Calculated properties

Compound; Space group; System; Theory; Remark; Result
TiTaZnC; -; (11-20)-oriented film, about 9 Å thick (on the ordered crystal's own axes); BLYP; -; WF 3.05 eV
InGa2Te2Se; Cm; nanosheet, 2 layers; r2SCAN+D3(BJ); -; ionization potential 5.19 eV
AsOF; P2_1; neutral H interstitial (H(i)), 36-atom cell, from the pure elements; MS-PBEl; doubtful: it includes the strain energy of another functional's geometry; energy of formation 1.29 eV
FeCoPt2; Cm; neutral Pt-on-Co antisite, 36-atom cell; PBEsol; -; "electronic DOS in a window of about ±0.4 eV centered on the Fermi energy 0.993 states/eV per atom; spin polarization near the Fermi level -40.87 %; total spin moment per cell 47.61 Bohr magnetons; maximum spin magnetic moment on a single atom 2.938 Bohr magnetons"